Computed values

[DFT (r2SCAN)] TiVMo₂O₆ in R3, No. 146, under uniaxial strain of -2% in the [0001] direction (remark: doubtful): spin polarisation of the electronic states near the Fermi level = -11.84 %, maximum site-projected spin moment = 1.443 μB, energy relative to the unstrained structure = -4.002 meV atom⁻¹